Relaxed structures from a DFT study of Ir on Ga's site in GaAs (F-43m)

They can include metastable forms, forms that only their symmetry keeps from distorting, and reference structures, such as a clean host or a free molecule. Many lattices were held, and may come from another functional. Learned potentials proposed many of the starting structures, and made any amorphous part.

A supercell with the defect (108 As, 107 Ga and 1 Ir atoms, charge +2), relaxed in r2SCAN:
216
Lattice="0 0 -17.0037 17.0042 0 0 0 -17.0043 0" pbc="T T T"
Ga 14.165 -14.165 -16.958
Ga 11.343 -11.343 -16.997
Ga 5.663 -5.663 -16.997
Ga 2.84 -2.84 -16.967
Ir 0.015 -0.014 -16.989
As 1.373 -15.616 -15.631
As 7.088 -15.586 -15.586
As 12.737 -15.585 -15.585
As 4.243 -12.76 -15.581
As 9.917 -12.752 -15.588
As 15.586 -12.737 -15.585
As 1.417 -9.915 -15.586
As 7.081 -9.922 -15.586
As 12.752 -9.917 -15.588
As 4.251 -7.086 -15.587
As 9.922 -7.081 -15.587
As 15.586 -7.088 -15.586
As 1.417 -4.263 -15.587
As 7.085 -4.251 -15.587
As 12.76 -4.243 -15.582
As 4.263 -1.417 -15.587
As 9.915 -1.417 -15.586
As 15.617 -1.372 -15.633
Ga 14.155 -16.959 -14.158
Ga 5.672 -14.174 -14.173
Ga 11.321 -14.156 -14.157
Ga 16.959 -14.155 -14.158
Ga 2.831 -11.33 -14.173
Ga 8.501 -11.334 -14.169
Ga 14.156 -11.321 -14.157
Ga 0.001 -8.501 -14.167
Ga 5.669 -8.502 -14.169
Ga 11.334 -8.5 -14.169
Ga 2.845 -5.679 -14.159
Ga 8.502 -5.669 -14.169
Ga 14.174 -5.672 -14.173
Ga 0.037 -2.84 -14.164
Ga 5.679 -2.845 -14.159
Ga 11.33 -2.831 -14.173
Ga 2.841 -0.037 -14.163
Ga 8.501 -0.001 -14.167
As 4.241 -15.583 -12.763
As 9.916 -15.588 -12.752
As 1.422 -12.76 -12.761
As 7.083 -12.754 -12.754
As 12.751 -12.751 -12.751
As 4.251 -9.919 -12.753
As 9.918 -9.918 -12.753
As 15.588 -9.916 -12.752
As 1.417 -7.085 -12.753
As 7.086 -7.085 -12.753
As 12.754 -7.083 -12.754
As 4.253 -4.253 -12.751
As 9.92 -4.25 -12.754
As 15.584 -4.241 -12.763
As 7.085 -1.417 -12.753
As 12.761 -1.422 -12.761
As 15.586 -15.586 -12.738
As 1.417 -1.417 -12.741
Ga 11.34 -16.994 -11.339
Ga 2.831 -14.174 -11.332
Ga 8.499 -14.169 -11.333
Ga 14.158 -14.158 -11.322
Ga 5.668 -11.335 -11.336
Ga 11.332 -11.332 -11.331
Ga 16.994 -11.339 -11.339
Ga 2.835 -8.502 -11.335
Ga 8.502 -8.502 -11.335
Ga 14.168 -8.499 -11.333
Ga 0.006 -5.663 -11.341
Ga 5.672 -5.672 -11.332
Ga 11.335 -5.668 -11.336
Ga 2.845 -2.845 -11.325
Ga 8.502 -2.835 -11.335
Ga 14.174 -2.831 -11.332
Ga 0.001 -0.001 -11.32
Ga 5.663 -0.007 -11.341
As 1.418 -15.586 -9.916
As 7.081 -15.589 -9.923
As 12.752 -15.588 -9.917
As 4.25 -12.754 -9.921
As 9.918 -12.754 -9.917
As 15.587 -12.752 -9.917
As 1.417 -9.922 -9.923
As 7.085 -9.919 -9.919
As 12.754 -9.918 -9.917
As 4.251 -7.085 -9.918
As 9.919 -7.085 -9.919
As 15.589 -7.081 -9.923
As 1.417 -4.251 -9.919
As 7.086 -4.251 -9.918
As 12.754 -4.25 -9.921
As 4.251 -1.417 -9.919
As 9.922 -1.417 -9.923
As 15.587 -1.417 -9.916
Ga 8.503 -17 -8.501
Ga 0 -14.169 -8.502
Ga 5.671 -14.169 -8.505
Ga 11.334 -14.169 -8.498
Ga 2.835 -11.334 -8.503
Ga 8.502 -11.334 -8.502
Ga 14.168 -11.334 -8.498
Ga 5.669 -8.502 -8.502
Ga 11.334 -8.502 -8.502
Ga 17 -8.503 -8.501
Ga 2.835 -5.669 -8.502
Ga 8.502 -5.669 -8.502
Ga 14.169 -5.671 -8.505
Ga 0.001 -2.836 -8.503
Ga 5.669 -2.835 -8.502
Ga 11.334 -2.835 -8.504
Ga 2.836 -0.001 -8.503
Ga 14.169 0 -8.502
As 4.252 -15.588 -7.088
As 9.924 -15.589 -7.08
As 15.586 -15.586 -7.089
As 1.416 -12.752 -7.087
As 7.086 -12.754 -7.086
As 12.754 -12.754 -7.082
As 4.251 -9.918 -7.086
As 9.919 -9.919 -7.085
As 15.589 -9.924 -7.08
As 1.417 -7.081 -7.082
As 7.085 -7.085 -7.085
As 12.754 -7.086 -7.086
As 4.25 -4.25 -7.084
As 9.918 -4.251 -7.086
As 15.588 -4.252 -7.088
As 1.417 -1.417 -7.089
As 7.081 -1.417 -7.082
As 12.752 -1.416 -7.087
Ga 5.665 -16.994 -5.664
Ga 2.846 -14.156 -5.683
Ga 8.506 -14.169 -5.67
Ga 14.174 -14.174 -5.669
Ga 0.006 -11.343 -5.661
Ga 5.673 -11.332 -5.672
Ga 11.336 -11.336 -5.668
Ga 2.835 -8.501 -5.67
Ga 8.502 -8.502 -5.67
Ga 14.169 -8.506 -5.67
Ga 5.668 -5.668 -5.669
Ga 11.332 -5.673 -5.672
Ga 16.994 -5.665 -5.665
Ga 2.831 -2.831 -5.674
Ga 8.5 -2.835 -5.67
Ga 14.156 -2.847 -5.683
Ga 0 0 -5.686
Ga 11.343 -0.006 -5.661
As 1.419 -15.585 -4.267
As 7.087 -15.588 -4.252
As 4.253 -12.751 -4.253
As 1.416 -9.917 -4.252
As 7.086 -9.918 -4.25
As 12.754 -9.922 -4.25
As 4.25 -7.083 -4.25
As 9.918 -7.086 -4.25
As 15.587 -7.087 -4.252
As 7.083 -4.25 -4.25
As 12.751 -4.253 -4.253
As 9.917 -1.416 -4.252
As 15.586 -1.419 -4.267
As 12.767 -15.585 -4.237
As 9.922 -12.754 -4.25
As 15.585 -12.767 -4.237
As 1.422 -4.243 -4.244
As 4.243 -1.422 -4.244
Ga 2.846 -16.959 -2.849
Ga 0.045 -14.165 -2.84
Ga 5.682 -14.158 -2.847
Ga 11.335 -14.174 -2.83
Ga 2.846 -11.321 -2.848
Ga 8.506 -11.334 -2.836
Ga 14.174 -11.335 -2.83
Ga 0 -8.502 -2.835
Ga 5.671 -8.499 -2.836
Ga 11.334 -8.506 -2.836
Ga 2.831 -5.672 -2.83
Ga 8.499 -5.671 -2.836
Ga 14.158 -5.682 -2.847
Ga 5.671 -2.831 -2.83
Ga 11.321 -2.847 -2.848
Ga 16.959 -2.846 -2.85
Ga 8.502 0 -2.835
Ga 14.164 -0.046 -2.84
As 4.266 -15.586 -1.418
As 9.915 -15.586 -1.418
As 15.649 -15.65 -1.355
As 7.087 -12.752 -1.417
As 12.767 -12.767 -1.419
As 1.419 -12.737 -1.419
As 4.252 -9.916 -1.416
As 9.924 -9.924 -1.415
As 15.586 -9.915 -1.418
As 1.417 -7.088 -1.418
As 7.081 -7.081 -1.415
As 12.752 -7.087 -1.417
As 9.916 -4.252 -1.416
As 15.586 -4.266 -1.418
As 4.241 -4.241 -1.421
As 1.371 -1.372 -1.387
As 7.088 -1.418 -1.418
As 12.737 -1.419 -1.419
Ga 2.846 -14.155 -0.045
Ga 8.502 -14.169 0
Ga 0 -11.318 0
Ga 5.665 -11.339 -0.01
Ga 2.836 -8.501 0.001
Ga 8.503 -8.503 -0.004
Ga 14.169 -8.502 0
Ga 0.001 -5.684 0.001
Ga 11.339 -5.665 -0.01
Ga 8.501 -2.836 0.001
Ga 14.155 -2.846 -0.045
Ga 5.683 -0.001 0.001
Ga 11.318 0 0

A supercell with the defect (108 As, 108 Ga and 1 Ir atoms, charge -1), relaxed in r2SCAN:
217
Lattice="0 0 -17.0037 17.0042 0 0 0 -17.0043 0" pbc="T T T"
Ga 14.171 -14.167 -16.999
Ga 11.34 -11.338 -17.001
As 1.415 -15.589 -15.591
As 7.085 -15.586 -15.588
As 12.754 -15.588 -15.587
As 4.247 -12.771 -15.606
As 9.92 -12.755 -15.588
As 15.588 -12.75 -15.584
As 1.41 -9.921 -15.601
As 7.091 -9.922 -15.599
As 12.756 -9.921 -15.586
As 4.27 -7.079 -15.603
As 9.918 -7.086 -15.599
As 15.564 -7.089 -15.618
As 1.434 -4.24 -15.598
As 7.089 -4.248 -15.588
As 12.736 -4.249 -15.604
As 4.253 -1.414 -15.589
As 9.918 -1.415 -15.588
As 15.589 -1.42 -15.59
Ga 8.507 -16.998 -14.17
Ga 5.663 -14.176 -14.17
Ga 11.342 -14.167 -14.17
Ga 17.002 -14.177 -14.171
Ga 2.806 -11.373 -14.207
Ga 8.5 -11.341 -14.174
Ga 14.188 -11.32 -14.155
Ga 5.687 -8.496 -14.19
Ga 11.326 -8.506 -14.18
Ga 16.999 -8.483 -14.201
Ga 8.513 -5.667 -14.178
Ga 14.136 -5.685 -14.203
Ga 2.926 -5.597 -14.19
Ga 0.003 -2.844 -14.175
Ga 5.686 -2.814 -14.171
Ga 11.332 -2.834 -14.171
Ga 2.832 0 -14.172
Ga 14.171 -0.006 -14.173
As 1.38 -6.947 -12.937
As 9.923 -15.583 -12.755
As 15.584 -15.594 -12.755
As 1.407 -12.762 -12.752
As 7.091 -12.765 -12.756
As 12.758 -12.751 -12.755
As 4.294 -10.001 -12.837
As 9.915 -9.925 -12.759
As 7.101 -7.082 -12.762
As 12.735 -7.091 -12.763
As 9.918 -4.248 -12.751
As 15.513 -4.233 -12.803
As 1.417 -1.417 -12.756
As 12.742 -1.409 -12.755
As 4.25 -15.591 -12.749
As 15.608 -9.898 -12.734
As 4.294 -4.217 -12.725
As 7.096 -1.405 -12.749
Ga 3.043 -8.544 -11.425
Ga 16.929 -5.556 -11.363
Ga 2.833 -14.171 -11.333
Ga 8.502 -14.18 -11.336
Ga 14.155 -14.19 -11.337
Ga 5.685 -11.354 -11.331
Ga 16.99 -11.362 -11.311
Ga 11.324 -11.349 -11.339
Ga 8.509 -8.503 -11.337
Ga 14.137 -8.509 -11.334
Ga 11.337 -5.667 -11.334
Ga 5.743 -5.627 -11.329
Ga 2.852 -2.803 -11.323
Ga 8.509 -2.825 -11.326
Ga 14.151 -2.824 -11.335
Ga 0.001 -0.002 -11.335
Ga 5.666 -0.004 -11.323
Ga 11.329 0.001 -11.336
Ir 0.917 -7.788 -10.677
As 4.409 -7.132 -9.972
As 1.365 -4.17 -9.956
As 1.418 -15.588 -9.917
As 7.087 -15.59 -9.916
As 12.744 -15.596 -9.917
As 4.259 -12.759 -9.914
As 9.917 -12.766 -9.92
As 15.56 -12.785 -9.921
As 7.099 -9.926 -9.918
As 12.729 -9.936 -9.922
As 9.92 -7.084 -9.918
As 15.474 -7.084 -9.894
As 7.103 -4.21 -9.889
As 12.747 -4.245 -9.911
As 4.274 -1.419 -9.894
As 9.921 -1.409 -9.915
As 15.585 -1.417 -9.918
As 1.359 -10.061 -9.795
Ga 2.268 -6.299 -9.147
Ga 0.004 -14.169 -8.499
Ga 5.673 -14.178 -8.498
Ga 11.32 -14.191 -8.5
Ga 14.13 -11.375 -8.512
Ga 8.511 -11.343 -8.502
Ga 5.736 -8.495 -8.465
Ga 11.336 -8.501 -8.499
Ga 8.505 -5.664 -8.497
Ga 14.165 -5.627 -8.455
Ga 0.014 -2.796 -8.469
Ga 11.33 -2.83 -8.497
Ga 2.837 -0.005 -8.499
Ga 8.486 -0.016 -8.495
Ga 14.173 0.001 -8.503
Ga 2.899 -11.339 -8.445
Ga 16.914 -8.55 -8.391
Ga 5.599 -2.903 -8.416
As 4.094 -4.408 -7.245
As 4.255 -15.589 -7.081
As 9.906 -15.599 -7.082
As 15.592 -15.59 -7.083
As 1.429 -12.76 -7.077
As 7.087 -12.753 -7.083
As 12.728 -12.778 -7.08
As 4.285 -9.893 -7.059
As 9.917 -9.917 -7.082
As 12.745 -7.079 -7.074
As 9.918 -4.244 -7.078
As 15.603 -4.228 -7.062
As 1.444 -1.413 -7.054
As 7.07 -1.43 -7.086
As 12.754 -1.414 -7.083
As 15.502 -9.98 -7.05
As 1.357 -7.133 -7.028
As 7.099 -7.054 -7.049
Ga 2.833 -14.181 -5.662
Ga 8.5 -14.173 -5.665
Ga 14.17 -14.177 -5.668
Ga -0.002 -11.348 -5.67
Ga 5.681 -11.335 -5.654
Ga 11.329 -11.338 -5.666
Ga 8.505 -8.491 -5.661
Ga 14.145 -8.505 -5.651
Ga 11.329 -5.665 -5.662
Ga 5.599 -5.579 -5.738
Ga 2.923 -2.905 -5.738
Ga 8.491 -2.829 -5.664
Ga 14.17 -2.823 -5.656
Ga 0.012 -0.001 -5.663
Ga 5.672 -0.009 -5.664
Ga 11.335 -0.002 -5.666
Ga 2.846 -8.488 -5.647
Ga 0.015 -5.644 -5.639
As 4.252 -12.754 -4.25
As 1.416 -9.921 -4.253
As 4.268 -7.06 -4.26
As 15.586 -7.084 -4.252
As 7.072 -4.251 -4.265
As 1.442 -4.225 -4.253
As 4.25 -1.43 -4.266
As 9.919 -1.416 -4.25
As 1.418 -15.589 -4.243
As 7.084 -15.587 -4.25
As 12.752 -15.589 -4.249
As 9.916 -12.755 -4.248
As 15.586 -12.761 -4.249
As 7.092 -9.915 -4.243
As 12.737 -9.923 -4.239
As 9.919 -7.082 -4.245
As 12.754 -4.249 -4.248
As 15.59 -1.41 -4.244
Ga 8.489 -5.66 -2.852
Ga 2.84 -0.015 -2.851
Ga 14.171 -17.002 -2.83
Ga -0.001 -14.176 -2.832
Ga 5.668 -14.171 -2.834
Ga 11.336 -14.171 -2.833
Ga 2.831 -11.337 -2.836
Ga 8.503 -11.337 -2.829
Ga 14.168 -11.341 -2.837
Ga 0 -8.502 -2.837
Ga 5.664 -8.489 -2.843
Ga 11.326 -8.502 -2.83
Ga 2.836 -5.666 -2.841
Ga 14.174 -5.669 -2.834
Ga 0.012 -2.833 -2.838
Ga 5.673 -2.829 -2.846
Ga 11.335 -2.833 -2.834
Ga 8.503 0.001 -2.834
As 4.251 -15.597 -1.428
As 9.919 -15.587 -1.417
As 15.585 -15.586 -1.412
As 1.416 -12.757 -1.421
As 7.084 -12.754 -1.417
As 12.753 -12.755 -1.416
As 4.25 -9.915 -1.423
As 9.92 -9.922 -1.413
As 15.583 -9.922 -1.425
As 1.418 -7.083 -1.419
As 7.09 -7.083 -1.426
As 12.745 -7.083 -1.427
As 4.256 -4.245 -1.424
As 9.909 -4.249 -1.427
As 15.593 -4.25 -1.42
As 1.418 -1.408 -1.423
As 7.085 -1.415 -1.418
As 12.753 -1.417 -1.417
Ga 2.832 -14.186 -0.017
Ga 8.502 -14.17 0
Ga 5.662 -11.335 -0.006
Ga 17.002 -11.34 -0.009
Ga 2.835 -8.498 -0.002
Ga 8.501 -8.501 -0.01
Ga 14.156 -8.505 -0.02
Ga 0.006 -5.666 0.002
Ga 5.68 -5.662 -0.016
Ga 11.325 -5.666 -0.017
Ga 2.836 -2.824 -0.016
Ga 8.502 -2.831 -0.004
Ga 14.173 -2.837 -0.005
Ga 0 -0.002 -0.002
Ga 5.67 0.001 -0.003
Ga 11.337 0 0
